Simulation summary

At the r2SCAN with HSE06 band edges level, La on Ca's site in NaCa2Si3O8(OH) (P-1) (site 2i at 0.36 0.9 0.14, in the growth that favours it most) (remark: further charges may be stable) shows a formation energy in the +1 charge state with the Fermi level at the valence band maximum of -2.69 eV and a formation energy in the -1 charge state with the Fermi level at the valence band maximum of 9.99 eV.

According to HSE06, Y migration by the vacancy mechanism in TiO2 (P42/mnm) (rutile, on Ti's site, paired with a vacancy of Ti, charge -5) (remark: The guest and the vacancy have formal charges of one sign, so they may repel, and be kept together only by the definition) has a [0 0 1] migration barrier of 2.04 eV and an energy of the highest saddle point for an impurity jump of 1.59 eV.

According to r2SCAN+rVV10, the (010) surface of Te2SO7 (Pmn21) (ending in half a plane of O over S, 2 O, half a plane of O and 2 Te) has a surface relaxation Δz of the outer O atoms (relative to the slab center, outward positive) of -0.22 Å.

According to HSE06, a chemically disordered alloy of (In0.75Al0.25)2O3 (R-3c, no. 167) has a calculated E_gap of 3.21 eV.

According to r2SCAN+U, the (111) surface of NiMnSc2O6 (P21/c) (ending in 3 O over 2 O) has an E − E_VBM of occupied surface states of 0.42 eV, a surface LUMO depth below the bulk conduction band minimum of 0.67 eV and a directionally averaged tensile surface stress of 1.7 N/m.

According to r2SCAN+rVV10, a (001) slab of lecontite (NH4NaSO4·2H2O) (terminated by H over H and 2 O) has a surface relaxation Δz of the outer H atoms (relative to the slab center, outward positive) of -0.49 Å.

At the HSE06 level, W_Mg in double perovskite calcium magnesium tungstate shows a (+4/+3) defect level above the top of the valence band of 3.45 eV, a (+4/+3) defect level below the bottom of the conduction band of 1.40 eV, a (+3/+2) defect level above the top of the valence band of 3.72 eV, a (+3/+2) defect level below the bottom of the conduction band of 1.12 eV, a (+2/+1) defect level above the top of the valence band of 3.89 eV and a (+2/+1) defect level below the bottom of the conduction band of 0.96 eV.

At the r2SCAN+rVV10 with HSE06 band edges level, In_Cd in ordered Cd0.75Zn0.25Te (P-43m, no. 215) (in the growth regime where the defect forms most readily) shows a defect formation enthalpy with the Fermi energy at midgap of 0.07 eV.

At the r2SCAN level, the La5Si3 (112) surface (I4/mcm, no. 140) (terminated by 2 La over La and, on the other side, terminated by La over 2 La) shows a γ_avg of 0.91 J/m^2 and a mean surface stress (fxx + fyy)/2 (tension positive) of 1.2 N/m.

At the HSE06 level, Li_Ca in dolomite calcium magnesium dicarbonate (R-3, no. 148) (remark: further charges may be stable) shows a (0/-1) defect level above the top of the valence band of 0.91 eV and a (0/-1) defect level below the bottom of the conduction band of 6.30 eV.

According to HSE06, Sn on C's site next to interstitial H in C (Fd-3m) has a (+1/0) defect level above the top of the valence band of 2.84 eV, a (+1/0) defect level below the bottom of the conduction band of 2.47 eV, a (0/-1) defect level above the top of the valence band of 3.77 eV and a (0/-1) defect level below the bottom of the conduction band of 1.54 eV.

At the r2SCAN with HSE06 band edges level, Li_Be in BeHgSe2 (Pna21, no. 33) (remark: further charges may be stable) shows a N_unpaired (q = 0) of 1 and a N_unpaired (q = -1) of 0.00.